When the (112̄0) surface plane of ordered MgTe₀.₂₅Se₀.₇₅ (No. 160) (10.8 Å film) is calculated with SCAN (remark: doubtful: it includes the strain energy of another functional's geometry), the surface energy is 0.46 J/m2.
When the (101) surface plane of WGe₂ (No. 139) (9.3 Å film) is calculated with PET-OMAD-S (machine-learned potential), the surface energy is 1.74 J/m2.
We ran PET-OMAD-S (machine-learned potential) on the (010) surface plane of Hf₄NbC₃N₂ (No. 44) (4.5 Å film) and found that its surface energy is 1.73 J/m2.
We ran PBEsol on the (101̄0) surface plane of Sr₂MgH₆ (No. 164) (14.1 Å film) and found that its surface energy is 0.75 J/m2.
When the (100) surface of WMoSi4 (C2/m) (15.6 Å film) is calculated with PBEsol (remark: doubtful: it includes the strain energy of another functional's geometry), the surface energy is 2.76 J/m2.
When the (111) surface plane of cuprite (Cu₂O) (9.8 Å film) is calculated with r2SCAN, the surface energy is 0.97 J/m2.
When the (001) surface plane of ordered PtGe₀.₅Si₀.₅ (No. 4) (5.4 Å film) is calculated with PBEsol, the surface energy is 0.83 J/m2.
We ran r2SCAN on the (100) surface plane of FeCoB₂ (No. 31) (9.0 Å film) (remark: doubtful: it includes the strain energy of another functional's geometry) and found that its surface energy is 3.06 J/m2.